Calculated properties

GGA-PBE predicts that a neutral P interstitial in Ir2P [Fm-3m] (24-atom cell) has a N(E) within ~0.4 eV of E<sub>F</sub> of 0.236 states/eV per atom.
LAK predicts that an arsenic-on-sulfur substitution in CaNa<sub>4</sub>CS [P-6m2] (1 out of 4) has a N(E) within ~0.4 eV of E<sub>F</sub> of 0.223 states/eV per atom.